First-principles data

r2SCAN+rVV10 shifted to the HSE06 gap gives HgTlCl3 [Pnma] a refractive index n (λ → ∞) of 2.08, a high-frequency dielectric constant of 4.33, an optical constant n at 589 nm of 2.16, a birefringence in the long-wavelength limit of 0.126, a refractive-index anisotropy at 589 nm of 0.147 and an Abbe no. of 19.
r2SCAN predicts that Mg3Ni6Si2 [Im-3m] has a L* of 81, a colour parameter a* of 2, a CIELAB b* of 2 and a CIELAB chroma C* of 3.
HSE06 gives K3PmAc2S6 [C2/m] (remark: 4f levels left out) a computed E_gap of 3.5 eV.
r2SCAN+rVV10 predicts that V2CSe2 [R-3m] has a wavelength at the reflectance minimum of 400 nm and a reflectivity at the dip wavelength of 43 %.
r2SCAN+U gives cubic Mn3B7O13Cl boracite a VB1–VB2 splitting in the spin channel of the VBM of 0.00 eV.
r2SCAN+rVV10 gives C16H16Br2O4S2 [C2/c] a C–H nearest-neighbor distance of 1.08 Å, a C–C nearest-neighbor distance of 1.37 Å, a C–O nearest-neighbor distance of 1.41 Å, a C–S nearest-neighbor distance of 1.72 Å and a C–Br nearest-neighbor distance of 1.87 Å.
r2SCAN gives Al2Cu2Pd2TiMg [P-4m2] a Pd–Al nearest-neighbor distance of 2.60 Å, a Ti–Pd nearest-neighbor distance of 2.60 Å, a Cu–Al nearest-neighbor distance of 2.64 Å, a Ti–Cu nearest-neighbor distance of 2.64 Å and a Mg–Cu nearest-neighbor distance of 2.67 Å.
r2SCAN predicts that Zn17Pu2 [R-3m] has an average net Bader charge per Pu atom of 1.26 e and an average net Bader charge per Zn atom of -0.15 e.
r2SCAN gives GaCoDy3Se7 [P63] an n-type DOS effective mass of 8.8 m₀, a N_c at 300 K of 6.5e+20 per cm³, an energy of the next same-spin conduction band above the lowest conduction band of 0.00 eV, a hole mass of 2.2 m₀, a valence-band density-of-states effective mass of 2.8 m₀ and an effective DOS N_v (T = 300 K) of 1.2e+20 per cm³.
r2SCAN+U gives NiAgF4 [P21/c] an electron effective mass at 5° from the a axis of 2.2 m₀, a b-axis electron effective mass of 5.3 m₀ and a m_e* at 5° from the ab-plane normal of 10 m₀.
r2SCAN predicts that Mo5B2P [I4/mcm] has an unscreened Drude ħω_p of 5.00 eV, a plasmonic figure of merit −ε′/ε″ at 633 nm of 0.88, a fraction of incident sunlight absorbed by an opaque specimen of 29 %, a visible transmittance T_vis at a film thickness of 10 nm of 25 %, an energy width ΔE of the hyperbolic window of 0.00 eV and an average imaginary part of the interband relative permittivity (800–2500 nm) of 75.
r2SCAN predicts that Au3Cu [I4/mmm] has an imaginary part of the interband dielectric function at 0.5 eV of 106, an imaginary part of the interband dielectric function at 0.75 eV of 29, an imaginary part of the interband dielectric function at 1 eV of 9.5, an imaginary part of the interband dielectric function at 1.25 eV of 4.3, an imaginary part of the interband dielectric function at 1.5 eV of 2.2 and an imaginary part of the interband dielectric function at 2 eV of 5.9.